Simulation summary

Compound  Space group  Theory  Remark  Result  measured
Na2GeVO5  P4/nmm  r2SCAN+U  the magnetic order is undecided  largest atomic moment 0.72 μB; magnetisation 0.00 T; lead of parallel spins over the best other order 0.0 meV per magnetic atom  -
Au3SeCl  R3m  r2SCAN+rVV10  -  density 9.44 g/cm³; energy above competing phases 193 meV/atom; cohesive energy 3.10 eV/atom  -
Hg3Xe  P63/mmc  HSE06+D3  -  volume 39.2 Å³/atom  -
SrO2 (strontium peroxide)  C2/c  HSE06  -  calculated least direct gap 5.45 eV; density 4.50 g/cm³  SrO2 (tetragonal, I4/mmm): density 4.78 g/cm³ (298 K)